Simulation summary

* Fe8Ga2AlZn in P-1: DFT-HSE06 net magnetic moment μ 1.76 μ_B/atom